According to PBEsol, the band of the O-H stretch of weakly hydrogen-bonded OH bonded to Si (the higher in wavenumber of 2 such; 2 modes per cell) at the reacting site before the step O-H* + Ru(EtCp)(dmpd) → O-Ru(EtCp)* + Hdmpd (dmpd = 2,4-dimethylpentadienyl) on low-cristobalite SiO2(101) (single-silanol coverage: 4.9 nm⁻²) (1.6 nm² per periodic cell) (remark: not checked against measurements; rough, from few k-points) has an in-plane infrared intensity Ix + Iy per cell of 790 km/mol.

According to r²SCAN+rVV10, the band of the bend of CH bonded to two C and Ru (the 5th highest in wavenumber of 5 such; one mode per cell) at the reacting site after the step Si-H* + Ru(EtCp)(dmpd) → Si-Ru(EtCp)* + Hdmpd (dmpd = 2,4-dimethylpentadienyl) on Si(100)-(2×1), with one H on each dimer atom (1.2 nm² cell) (remark: not checked against measurements; the product may have lower forms) has an IR intensity per cell with the field normal to the surface of 7.5 km/mol.

According to PBEsol, the band of the skeletal bend at CH bonded to two C and Ru (mixed with the antisymmetric Ru-C stretch of CH bonded to two C and Ru; the higher in wavenumber of 2 such; one mode per cell) at the reacting site after the step Ru(chd)(CO)3 → Ru(chd)(CO)2* + CO (chd = 1,3-cyclohexadiene) on (0001) surface of β-Si3N4 bearing 6.0 NH2 and 6.0 NH per square nanometer (1.5 nm² per periodic cell) (remark: not checked against measurements; the product may have lower forms) has an IR intensity per cell with the field normal to the surface of 0.4 km/mol.

At the PBEsol level, the band of the Hf-O stretch of O bonded to Hf and Si (mixed with the antisymmetric Hf-O stretch of O bonded to three Hf and Si; one mode per cell) at the reacting site after the step O-H* + Si2Cl6 → O-Si(SiCl3)Cl2* + HCl (SiCl3 = trichlorosilyl) on OH-covered monoclinic HfO2(-111) (2.3 terminal OH nm⁻², 2.3 bridging OH nm⁻²) (1.3 nm² per periodic cell) (remark: not checked against measurements; the product may have lower forms) shows an IR intensity per cell with the field normal to the surface of 14 km/mol.